Simulation summary

With PBEsol, we obtain for tetragonal Hg2Au4YLa5 (I4mm) a ΔEf of -0.69 eV atom⁻¹.

With revTPSS, we obtain for trigonal Ga2BP3 (P3m1) (remark: doubtful: it includes the strain energy of another functional's geometry) a ΔEf of -0.15 eV atom⁻¹.

With PBEsol, we obtain for monoclinic Au5V (P2/m) a ΔEf of 0.02 eV atom⁻¹.

Calculations on tetragonal HgZnBe2S4 (P-42m) with HSE06 yield a ΔEf of -0.82 eV atom⁻¹.

Calculations on tetragonal BSi2As (I-42d) with r2SCAN yield a ΔEf of -0.10 eV atom⁻¹.

With r2SCAN+SOC, we obtain for tetragonal In2LuBa (P4/mmm) (remark: doubtful: it includes the strain energy of another functional's geometry) a ΔEf of -0.53 eV atom⁻¹.

Calculations on orthorhombic LaSi3 (Pmmn) with rev-vdW-DF2 (remark: doubtful: it includes the strain energy of another functional's geometry) yield a ΔEf of -0.28 eV atom⁻¹.

Calculations on tetragonal AuNi2 (I4/mmm) with AM05 yield a ΔEf of 0.10 eV atom⁻¹.

Calculations on orthorhombic VMo2WC4 (Pmm2) with LAK (remark: doubtful: it includes the strain energy of another functional's geometry) yield a ΔEf of -0.12 eV atom⁻¹.

With LDA, we obtain for tetragonal Cs2POF5 (I4mm) a ΔEf of -2.87 eV atom⁻¹.

With optB88-vdW, we obtain for tetragonal Mn3Nb2Ti (P4/mmm) (remark: doubtful: it includes the strain energy of another functional's geometry) a ΔEf of -0.23 eV atom⁻¹.

Calculations on tetragonal PbSr3Se4 (P4/mmm) with HSE06 (remark: doubtful: it includes the strain energy of another functional's geometry) yield a ΔEf of -1.85 eV atom⁻¹.

Calculations on CaZnAuAl (Cmc21) with PBEsol yield a ΔEf of -0.53 eV atom⁻¹.

With MS0, we obtain for tetragonal SnNi6Ta (P4/mmm) (remark: doubtful: it includes the strain energy of another functional's geometry) a ΔEf of -0.25 eV atom⁻¹.

Calculations on monoclinic ZrSnSi2O7 (C2) with MACE-MPA-0 (machine-learned potential) yield a ΔEf of -2.79 eV atom⁻¹.

With r2SCAN, we obtain for trigonal In4P2AsSb (P3m1) a ΔEf of -0.30 eV atom⁻¹.

With LDA, we obtain for monoclinic Rb2SiGeH6 (Pm) a ΔEf of -0.23 eV atom⁻¹.

Calculations on monoclinic NbAg2LiSe3S (Cm) with vdW-DF3-opt1 yield a ΔEf of -0.62 eV atom⁻¹.

Calculations on triclinic VCsOBrCl3 (P1) with TPSS (remark: doubtful: it includes the strain energy of another functional's geometry) yield a ΔEf of -1.55 eV atom⁻¹.

Calculations on orthorhombic AlZn2Mn3 (Cmmm) with r2SCAN yield a ΔEf of -0.16 eV atom⁻¹.

As measured, InCuSe2 (I-42d) has a formation enthalpy of -200 kJ/mol. Calculations on InCuSe2 (R-3m) with HSE06 yield a ΔEf of -0.44 eV atom⁻¹.

Calculations on Mg5PdSn (P4/mmm) with HSE06 (remark: doubtful: it includes the strain energy of another functional's geometry) yield a ΔEf of -0.39 eV atom⁻¹.

Calculations on monoclinic ordered BeTe0.25S0.75 (Pm) with r2SCAN (remark: doubtful: it includes the strain energy of another functional's geometry) yield a ΔEf of -0.88 eV atom⁻¹.

With AM05, we obtain for tetragonal AlAgZr2 (I4/mmm) a ΔEf of -0.26 eV atom⁻¹.

Calculations on monoclinic GaNaCs2I4 (P2/m) with r2SCAN yield a ΔEf of -1.42 eV atom⁻¹.

Calculations on Fr2Na3Cl5 (C2/m) with r2SCAN+SOC (remark: doubtful: it includes the strain energy of another functional's geometry) yield a ΔEf of -2.09 eV atom⁻¹.

With HSE06, we obtain for orthorhombic HgCdSTe (Pmm2) a ΔEf of -0.47 eV atom⁻¹.

Calculations on orthorhombic AlTi2 (Immm) with PET-OMAD-S (machine-learned potential) yield a ΔEf of -0.28 eV atom⁻¹.

With r2SCAN-L, we obtain for orthorhombic NbRbSe3 (Cmc21) (remark: doubtful: it includes the strain energy of another functional's geometry) a ΔEf of -1.08 eV atom⁻¹.

Calculations on orthorhombic In3NiLa4 (Pmm2) with PBEsol yield a ΔEf of -0.37 eV atom⁻¹.

Calculations on monoclinic Tl3Bi3Se2STe3 (Cm) with PET-OMat-S (machine-learned potential) yield a ΔEf of -0.37 eV atom⁻¹.

Calculations on triclinic AuCsSe2O8 (P-1) with WC (remark: doubtful: it includes the strain energy of another functional's geometry) yield a ΔEf of -0.70 eV atom⁻¹.